Crystal, Case, Theory, Internal Cl-Si bond length of the adsorbate [angstrom], Internal Si-H bond length of the adsorbate [angstrom]
SiHCl3 adsorbed on Si-terminated TaSi2(10-12) precovered with 7.9 Si per nm², 1.53 nm² cell, rev-vdW-DF2, 2.05, 1.48